{"formula": "intermetallic Ti3Mo2Pd", "sg": "#123", "xc": "PET-MAD-S 1.6 (machine-learned potential)", "elastic constant C44 [GPa]": 44.10, "Poisson's ratio (Hill average)": 0.369, "longitudinal speed of sound in a polycrystal [km/s]": 5.257, "transverse speed of sound in a polycrystal [km/s]": 2.398, "elastic Debye temperature [K]": 321.2}
{"formula": "Ga3InN2As2", "sg": "#156", "xc": "PBEsol", "elastic constant C44 [GPa]": 28.02, "Poisson's ratio (Hill average)": 0.314, "Vickers hardness (empirical estimate) [GPa]": 5.624, "longitudinal speed of sound in a polycrystal [km/s]": 4.816, "transverse speed of sound in a polycrystal [km/s]": 2.508, "elastic Debye temperature [K]": 321.3}
{"formula": "HfTiZn2", "sg": "P4mm", "xc": "PET-MAD-S 1.6 (machine-learned potential)", "elastic constant C44 [GPa]": 78.06, "Poisson's ratio (Hill average)": 0.269, "longitudinal speed of sound in a polycrystal [km/s]": 4.326, "transverse speed of sound in a polycrystal [km/s]": 2.434, "elastic Debye temperature [K]": 314.7}
{"formula": "RhCu2Al", "sg": "P4/mmm", "xc": "MACE-MPA-0 (machine-learned potential)", "elastic constant C44 [GPa]": 102.2, "Poisson's ratio (Hill average)": 0.353, "longitudinal speed of sound in a polycrystal [km/s]": 5.481, "transverse speed of sound in a polycrystal [km/s]": 2.615, "elastic Debye temperature [K]": 372.9}
{"formula": "zirconium niobium vanadium nitride Zr2NbVN4", "sg": "#156", "xc": "MACE-MPA-0 (machine-learned potential)", "elastic constant C44 [GPa]": 117.8, "Poisson's ratio (Hill average)": 0.267, "longitudinal speed of sound in a polycrystal [km/s]": 7.808, "transverse speed of sound in a polycrystal [km/s]": 4.405, "elastic Debye temperature [K]": 655.4}
{"formula": "lithium hexafluoroplumbate", "sg": "#162", "xc": "SevenNet-0 (machine-learned potential)", "elastic constant C44 [GPa]": 27.98, "Poisson's ratio (Hill average)": 0.252, "longitudinal speed of sound in a polycrystal [km/s]": 3.785, "transverse speed of sound in a polycrystal [km/s]": 2.179, "elastic Debye temperature [K]": 314.1}
{"formula": "intermetallic Li2Zn3Al", "sg": "#166", "xc": "PET-MAD-S 1.6 (machine-learned potential)", "elastic constant C44 [GPa]": 34.07, "Poisson's ratio (Hill average)": 0.236, "longitudinal speed of sound in a polycrystal [km/s]": 5.048, "transverse speed of sound in a polycrystal [km/s]": 2.966, "elastic Debye temperature [K]": 390.3}
{"formula": "magnesium tin telluride Mg4SnTe5", "sg": "#139", "xc": "MACE-MPA-0 (machine-learned potential)", "elastic constant C44 [GPa]": 20.87, "Poisson's ratio (Hill average)": 0.250, "longitudinal speed of sound in a polycrystal [km/s]": 3.742, "transverse speed of sound in a polycrystal [km/s]": 2.160, "elastic Debye temperature [K]": 234.9}
{"formula": "intermetallic HfPdCu", "sg": "#129", "xc": "PET-OMat-S (machine-learned potential)", "elastic constant C44 [GPa]": 51.72, "Poisson's ratio (Hill average)": 0.334}
{"formula": "barium palladium oxide BaPdO3", "sg": "#186", "xc": "SevenNet-0 (machine-learned potential)", "elastic constant C44 [GPa]": 13.64, "Poisson's ratio (Hill average)": 0.305, "longitudinal speed of sound in a polycrystal [km/s]": 3.646, "transverse speed of sound in a polycrystal [km/s]": 1.931, "elastic Debye temperature [K]": 255.7}
{"formula": "intermetallic Ti2MoCu6", "sg": "#191", "xc": "PET-MAD-S 1.6 (machine-learned potential)", "elastic constant C44 [GPa]": 21.83, "Poisson's ratio (Hill average)": 0.346, "longitudinal speed of sound in a polycrystal [km/s]": 5.078, "transverse speed of sound in a polycrystal [km/s]": 2.465, "elastic Debye temperature [K]": 351.1}
{"formula": "cesium potassium beryllium antimonide Cs2K2BeSb2", "sg": "#166", "xc": "PET-MAD-S 1.6 (machine-learned potential)", "elastic constant C44 [GPa]": 2.24, "Poisson's ratio (Hill average)": 0.369, "longitudinal speed of sound in a polycrystal [km/s]": 2.280, "transverse speed of sound in a polycrystal [km/s]": 1.038, "elastic Debye temperature [K]": 97.31}
{"formula": "beryllium silver titanium sulfide BeAg2TiS4", "sg": "#121", "xc": "PET-OMAD-S (machine-learned potential)", "elastic constant C44 [GPa]": 19.54, "Poisson's ratio (Hill average)": 0.389, "longitudinal speed of sound in a polycrystal [km/s]": 4.843, "transverse speed of sound in a polycrystal [km/s]": 2.068, "elastic Debye temperature [K]": 258.4}
{"formula": "CoNi3", "sg": "R-3m", "xc": "EAM (force field)", "elastic constant C44 [GPa]": 69.10, "Poisson's ratio (Hill average)": 0.306, "longitudinal speed of sound in a polycrystal [km/s]": 5.671, "transverse speed of sound in a polycrystal [km/s]": 2.997, "elastic Debye temperature [K]": 449.0}
{"formula": "Nb2IrZn", "sg": "P4/mmm", "xc": "SevenNet-0 (machine-learned potential)", "remark": "doubtful: it relaxed to a cell whose proportions differ from the given one's by over 8%", "elastic constant C44 [GPa]": 52.13, "Poisson's ratio (Hill average)": 0.430, "longitudinal speed of sound in a polycrystal [km/s]": 4.100, "transverse speed of sound in a polycrystal [km/s]": 1.433, "elastic Debye temperature [K]": 190.5}
{"formula": "half-Heusler RuZrTe", "xc": "PBEsol", "elastic constant C44 [GPa]": 64.78, "Poisson's ratio (Hill average)": 0.312, "longitudinal speed of sound in a polycrystal [km/s]": 5.325, "transverse speed of sound in a polycrystal [km/s]": 2.782, "elastic Debye temperature [K]": 339.1}
{"formula": "CaGeTe2", "sg": "#166", "xc": "PET-OMat-S (machine-learned potential)", "elastic constant C44 [GPa]": 40.14, "Poisson's ratio (Hill average)": 0.221, "longitudinal speed of sound in a polycrystal [km/s]": 3.998, "transverse speed of sound in a polycrystal [km/s]": 2.392, "elastic Debye temperature [K]": 252.7}
{"formula": "intermetallic Hf3Rh", "sg": "#225", "xc": "PBEsol", "elastic constant C44 [GPa]": 55.48, "Drude plasma energy (mean over directions) [eV]": 5.631, "resistivity times mean free path, ρλ (mean over directions) [10⁻¹⁶ Ω m²]": 7.056, "Poisson's ratio (Hill average)": 0.366, "longitudinal speed of sound in a polycrystal [km/s]": 3.728, "transverse speed of sound in a polycrystal [km/s]": 1.715}
{"formula": "MoTi5C3N3", "sg": "#156", "xc": "PET-MAD-S 1.6 (machine-learned potential)", "elastic constant C44 [GPa]": 184.9, "Poisson's ratio (Hill average)": 0.252, "longitudinal speed of sound in a polycrystal [km/s]": 9.180, "transverse speed of sound in a polycrystal [km/s]": 5.289, "elastic Debye temperature [K]": 813.8}
{"formula": "MgCu2Zn", "sg": "Fm-3m", "xc": "PBEsol", "elastic constant C44 [GPa]": 78.56, "Poisson's ratio (Hill average)": 0.338}
{"formula": "CuSiPS", "sg": "#160", "xc": "PET-OMAD-S (machine-learned potential)", "elastic constant C44 [GPa]": 40.18, "Poisson's ratio (Hill average)": 0.309, "longitudinal speed of sound in a polycrystal [km/s]": 6.442, "transverse speed of sound in a polycrystal [km/s]": 3.384, "elastic Debye temperature [K]": 434.7}
{"formula": "TlGeI3", "sg": "R-3", "xc": "HSE06", "elastic constant C44 [GPa]": 3.28}
{"formula": "Zn5SeTe4", "sg": "#119", "xc": "Stillinger-Weber (force field)", "elastic constant C44 [GPa]": 27.58, "Poisson's ratio (Hill average)": 0.324, "longitudinal speed of sound in a polycrystal [km/s]": 4.034, "transverse speed of sound in a polycrystal [km/s]": 2.059, "elastic Debye temperature [K]": 228.3}
{"formula": "intermetallic ScPtNiGa", "sg": "#187", "xc": "PET-OMat-S (machine-learned potential)", "elastic constant C44 [GPa]": 40.23, "Poisson's ratio (Hill average)": 0.340, "longitudinal speed of sound in a polycrystal [km/s]": 4.440, "transverse speed of sound in a polycrystal [km/s]": 2.184, "elastic Debye temperature [K]": 289.0}
{"formula": "intermetallic LiTaPtZn", "sg": "#216", "xc": "PBEsol", "elastic constant C44 [GPa]": 132.7, "Poisson's ratio (Hill average)": 0.303, "longitudinal speed of sound in a polycrystal [km/s]": 4.640, "transverse speed of sound in a polycrystal [km/s]": 2.466, "elastic Debye temperature [K]": 338.8}
{"formula": "Zn3Mg3Se5Te", "sg": "P3m1", "xc": "PET-OMAD-S (machine-learned potential)", "elastic constant C44 [GPa]": 14.77, "Poisson's ratio (Hill average)": 0.338, "longitudinal speed of sound in a polycrystal [km/s]": 4.149, "transverse speed of sound in a polycrystal [km/s]": 2.055, "elastic Debye temperature [K]": 234.2}
{"formula": "magnesium cadmium oxide MgCdO2", "sg": "#160", "xc": "MACE-MPA-0 (machine-learned potential)", "elastic constant C44 [GPa]": 23.67, "Poisson's ratio (Hill average)": 0.352, "longitudinal speed of sound in a polycrystal [km/s]": 5.341, "transverse speed of sound in a polycrystal [km/s]": 2.550, "elastic Debye temperature [K]": 350.0}
{"formula": "Ga5N3P2", "sg": "R-3m", "xc": "PET-OMAD-S (machine-learned potential)", "elastic constant C44 [GPa]": 70.31, "Poisson's ratio (Hill average)": 0.335, "longitudinal speed of sound in a polycrystal [km/s]": 5.925, "transverse speed of sound in a polycrystal [km/s]": 2.953, "elastic Debye temperature [K]": 430.9}
{"formula": "ZnCaOTe", "sg": "#186", "xc": "PET-OMAD-S (machine-learned potential)", "elastic constant C44 [GPa]": 26.29, "Poisson's ratio (Hill average)": 0.277, "longitudinal speed of sound in a polycrystal [km/s]": 4.439, "transverse speed of sound in a polycrystal [km/s]": 2.463, "elastic Debye temperature [K]": 297.0}
{"formula": "Zr2PtH2", "sg": "I4/mmm", "xc": "SevenNet-0 (machine-learned potential)", "elastic constant C44 [GPa]": 34.18, "Poisson's ratio (Hill average)": 0.434, "longitudinal speed of sound in a polycrystal [km/s]": 4.348, "transverse speed of sound in a polycrystal [km/s]": 1.488, "elastic Debye temperature [K]": 212.3}
{"formula": "barium silver gallium germanide BaAg2GaGe", "sg": "#119", "xc": "PET-MAD-S 1.6 (machine-learned potential)", "elastic constant C44 [GPa]": 23.87, "Poisson's ratio (Hill average)": 0.337, "longitudinal speed of sound in a polycrystal [km/s]": 3.354, "transverse speed of sound in a polycrystal [km/s]": 1.662, "elastic Debye temperature [K]": 192.7}
{"formula": "intermetallic Sr2CaAl", "sg": "#99", "xc": "MACE-MPA-0 (machine-learned potential)", "elastic constant C44 [GPa]": 15.96, "Poisson's ratio (Hill average)": 0.226, "longitudinal speed of sound in a polycrystal [km/s]": 3.879, "transverse speed of sound in a polycrystal [km/s]": 2.308, "elastic Debye temperature [K]": 224.6}